r2SCAN+rVV10 run on C7H10Se5 (P1) finished: E_form = 0.1 eV atom⁻¹
RPA@PBEsol run on AlPtMnTi (F-43m) (remark: doubtful: it includes the strain energy of another functional's geometry) finished: E_form = -0.7 eV atom⁻¹
RPA@r2SCAN run on MgSc2Fe (P4/mmm) finished: E_form = -0.1 eV atom⁻¹
SOGGA run on AlCoRuTa (Pmmm) finished: E_form = -0.5 eV atom⁻¹